DFT results

formula; space group; system; theory; defect formation enthalpy ΔHf [eV]
Ti3TaSn2; P-3m1; neutral Sn antisite on the Ta site (Sn_Ta), 54-atom host supercell, chemical potentials taken from the elemental phases; SevenNet-0 (machine-learned potential); -0.20